DFT results

r2SCAN predicts that the Cd1 Lu1 Ni4 (100) surface [F-43m, #216] (terminated by 2 Ni, with Lu beneath and, on the other side, Cd-terminated, with 2 Ni beneath) has an averaged surface energy E_surf of 2.06 J m-2 and a half the trace of the mean surface stress tensor (tensile positive) of 1.6 N/m.
r2SCAN+rVV10 predicts that the Br3 Cs1 Cu1 (001) surface [C222_1, #20] (CsBr-terminated, with Br beneath and, on the other side, Br-terminated, with Cu beneath) has an averaged surface energy E_surf of 0.29 J m-2, an energy of occupied surface states above the valence band maximum of 0.20 eV and a half the trace of the mean surface stress tensor (tensile positive) of 0.1 N/m.
r2SCAN+rVV10 gives the Cu2 Hg1 S2 Sn1 Te2 (110) surface [C2, #5] (terminated by a half-occupied layer of Hg, with Te beneath and, on the other side, terminated by a half-occupied layer of Hg, with S beneath) an averaged surface energy E_surf of 0.51 J m-2 and a half the trace of the mean surface stress tensor (tensile positive) of 0.0 N/m.
r2SCAN+U gives the (001) surface of Ba2MnTaO6 [I4/mmm] (ending in MnTaO4 over O and, on the other side, ending in O over 2 Ba) an averaged surface energy E_surf of 1.14 J m-2, an energy of occupied surface states above the valence band maximum of 0.49 eV and a half the trace of the mean surface stress tensor (tensile positive) of 2.2 N/m.
r2SCAN gives the Fe4 Sc1 Ti1 (100) surface [F-43m, #216] (terminated by a half-occupied layer of Sc, with 2 Fe beneath) an averaged surface energy E_surf of 2.42 J m-2 and a half the trace of the mean surface stress tensor (tensile positive) of 1.7 N/m.
r2SCAN gives the (100) surface of BaTi2O5 [C2] (ending in O over Ba and, on the other side, ending in O over TiO) an averaged surface energy E_surf of 0.97 J m-2, an energy of occupied surface states above the valence band maximum of 0.35 eV and a half the trace of the mean surface stress tensor (tensile positive) of 2.1 N/m.
r2SCAN+U gives the F2 O1 V1 (010) surface [P1, #1] (terminated by 2 O, with VF beneath and, on the other side, F-terminated, with F and V2OF beneath) an averaged surface energy E_surf of 0.64 J m-2, an energy of occupied surface states above the valence band maximum of 0.35 eV and a half the trace of the mean surface stress tensor (tensile positive) of -0.3 N/m.
r2SCAN predicts that the Nb3 Ru1 S6 (10-11) surface [P6_322, #182] (S-terminated, with S, Nb, S, S, Nb, S, S, Nb, S and Ru beneath and, on the other side, Nb-terminated, with S, S, Nb, S and Ru beneath) has an averaged surface energy E_surf of 1.51 J m-2 and a half the trace of the mean surface stress tensor (tensile positive) of 0.9 N/m.
r2SCAN predicts that the Ba1 Pt2 Sb2 (11-1) surface [C2/m, #12] (Sb-terminated, with Pt beneath and, on the other side, Sb-terminated, with Pt and Sb beneath) has an averaged surface energy E_surf of 0.72 J m-2 and a half the trace of the mean surface stress tensor (tensile positive) of 0.9 N/m.
r2SCAN gives the Ag1 Au2 Mg3 Y3 (11-21) surface [P-62m, #189] (terminated by a half-occupied layer of MgAg, with 2 Au beneath and, on the other side, terminated by a half-occupied layer of MgAg, with Y beneath) an averaged surface energy E_surf of 1.13 J m-2 and a half the trace of the mean surface stress tensor (tensile positive) of 0.4 N/m.
r2SCAN gives the Ca1 Pt1 Si3 (001) surface [I4mm, #107] (Ca-terminated, with Si beneath and, on the other side, Pt-terminated, with 2 Si beneath) an averaged surface energy E_surf of 1.42 J m-2 and a half the trace of the mean surface stress tensor (tensile positive) of -0.2 N/m.
r2SCAN predicts that the Ni5 P2 (0001) surface [P6_3cm, #185] (terminated by 3 Ni, with Ni beneath and, on the other side, terminated by 3 Ni, with 2 P beneath) has an averaged surface energy E_surf of 1.55 J m-2 and a half the trace of the mean surface stress tensor (tensile positive) of 1.4 N/m.
r2SCAN predicts that the Au1 La2 (101) surface [Pnma, #62] (La-terminated, with La beneath and, on the other side, Au-terminated, with La beneath) has an averaged surface energy E_surf of 0.92 J m-2 and a half the trace of the mean surface stress tensor (tensile positive) of 1.2 N/m.
r2SCAN gives the Al1 Ir4 Si3 Sr2 (001) surface [P-4m2, #115] (terminated by a half-occupied layer of Sr, with Si beneath and, on the other side, terminated by a half-occupied layer of Sr, with Ir beneath) an averaged surface energy E_surf of 1.28 J m-2 and a half the trace of the mean surface stress tensor (tensile positive) of 1.8 N/m.
r2SCAN gives the C1 Ce1 Cr2 Si2 (001) surface [P4/mmm, #123] (Ce-terminated, with Si beneath and, on the other side, Si-terminated, with Cr2C beneath) an averaged surface energy E_surf of 1.71 J m-2 and a half the trace of the mean surface stress tensor (tensile positive) of 0.6 N/m.
r2SCAN predicts that the Ca5 Si4 (001) surface [C2/m, #12] (Ca-terminated, with CaSi beneath and, on the other side, CaSi-terminated, with CaSi and CaSi beneath) has an averaged surface energy E_surf of 0.78 J m-2 and a half the trace of the mean surface stress tensor (tensile positive) of 1.6 N/m.
r2SCAN predicts that the La4 Ni3 O10 (001) surface [I4/mmm, #139] (NiO2-terminated, with La beneath and, on the other side, LaO-terminated, with NiO2, LaO, NiO2, La and O beneath) has an averaged surface energy E_surf of 1.38 J m-2 and a half the trace of the mean surface stress tensor (tensile positive) of 2.6 N/m.
r2SCAN predicts that the Gd3 O6 Sc1 (10-11) surface [R-3, #148] (terminated by a half-occupied layer of Gd, with O beneath) has an averaged surface energy E_surf of 1.37 J m-2, an energy of occupied surface states above the valence band maximum of 0.58 eV, a depth of empty surface states below the conduction band minimum of 0.77 eV and a half the trace of the mean surface stress tensor (tensile positive) of 1.1 N/m.
r2SCAN predicts that the Al20 U1 V2 (100) surface [Fd-3m, #227] (terminated by U (out of UAl4), with 4 Al beneath and, on the other side, terminated by 2 Al, with 4 Al (out of UAl4) and 2 Al beneath) has an averaged surface energy E_surf of 1.35 J m-2 and a half the trace of the mean surface stress tensor (tensile positive) of 2.3 N/m.
r2SCAN+rVV10 gives the Ca1 La1 P1 S1 (10-17) surface [R3m, #160] (terminated by a half-occupied layer of Ca, with S beneath and, on the other side, terminated by a half-occupied layer of Ca, with P beneath) an averaged surface energy E_surf of 0.97 J m-2, an energy of occupied surface states above the valence band maximum of 0.21 eV and a half the trace of the mean surface stress tensor (tensile positive) of 0.3 N/m.
r2SCAN predicts that the (11-1) surface of CuGaSeS [Cc] (ending in Cu over S and, on the other side, ending in Se over Ga, Se and Ga) has an averaged surface energy E_surf of 0.49 J m-2 and a half the trace of the mean surface stress tensor (tensile positive) of 0.0 N/m.
r2SCAN gives the O6 Rh1 Sr4 (02-21) surface [R-3c, #167] (O-terminated, with Sr2O (out of Sr2O2) and O beneath and, on the other side, terminated by O (out of Sr2O2), with O and Sr2Rh beneath) an averaged surface energy E_surf of 1.19 J m-2 and a half the trace of the mean surface stress tensor (tensile positive) of 0.5 N/m.
r2SCAN+rVV10 gives the In1 O1 Sr3 (110) surface [Pm-3m, #221] (terminated by 0.5 Sr (out of 2 Sr), with SrInO beneath and, on the other side, terminated by 1.5 Sr (out of 2 Sr), with SrInO beneath) an averaged surface energy E_surf of 0.91 J m-2 and a half the trace of the mean surface stress tensor (tensile positive) of 0.1 N/m.
r2SCAN+rVV10 gives the Ca2 Sn1 Sr1 Te4 (10-1) surface [P2/m, #10] (CaSnTe2-terminated, with SrCaTe2 beneath and, on the other side, SrCaTe2-terminated, with CaSnTe2 beneath) an averaged surface energy E_surf of 0.42 J m-2, an energy of occupied surface states above the valence band maximum of 0.34 eV and a half the trace of the mean surface stress tensor (tensile positive) of 0.6 N/m.
r2SCAN predicts that the (-221) surface of V7S8 [P-1] (ending in V7S8 over V7S8) has an averaged surface energy E_surf of 1.28 J m-2 and a half the trace of the mean surface stress tensor (tensile positive) of 0.0 N/m.
r2SCAN gives the Ba3 Bi1 Ir1 O9 Ru1 (110) surface [Cc, #9] (terminated by a half-occupied layer of Ba2Bi2, with O, 2 O and 2 O beneath and, on the other side, terminated by a half-occupied layer of Ba2Bi2, with O and 2 O beneath) an averaged surface energy E_surf of 0.68 J m-2 and a half the trace of the mean surface stress tensor (tensile positive) of 1.1 N/m.
r2SCAN gives the Ir1 Sn1 Zr1 (11-21) surface [P-62m, #189] (Ir-terminated, with Sn beneath and, on the other side, terminated by 2 Ir, with 2 Zr beneath) an averaged surface energy E_surf of 1.40 J m-2 and a half the trace of the mean surface stress tensor (tensile positive) of 2.1 N/m.
r2SCAN+rVV10 predicts that the Mn1 S4 Se2 W2 (100) surface [Pc, #7] (S-terminated, with W, S and Se beneath) has an averaged surface energy E_surf of 0.19 J m-2, a cleavage energy per unit area of 23.9 meV/Å^2 and a half the trace of the mean surface stress tensor (tensile positive) of 0.0 N/m.
r2SCAN gives the L21 GdAg2In (100) surface (terminated by 2 Ag, with GdIn beneath and, on the other side, GdIn-terminated, with 2 Ag beneath) an averaged surface energy E_surf of 1.19 J m-2 and a half the trace of the mean surface stress tensor (tensile positive) of 1.7 N/m.
r2SCAN gives the S5 Ta3 (01-1) surface [P1, #1] (terminated by a half-occupied layer of Ta, with 5 S beneath) an averaged surface energy E_surf of 0.72 J m-2 and a half the trace of the mean surface stress tensor (tensile positive) of -0.6 N/m.
r2SCAN predicts that the In3 Pd1 Pt2 Y3 (10-10) surface [P-62m, #189] (terminated by a half-occupied layer of In, with Pt beneath and, on the other side, terminated by a half-occupied layer of In, with YPdIn beneath) has an averaged surface energy E_surf of 1.37 J m-2 and a half the trace of the mean surface stress tensor (tensile positive) of 0.8 N/m.
r2SCAN gives the Ca3 Ga4 Ni4 (100) surface [I-43m, #217] (terminated by a half-occupied layer of Ca, with 2 Ni beneath) an averaged surface energy E_surf of 1.39 J m-2 and a half the trace of the mean surface stress tensor (tensile positive) of 0.7 N/m.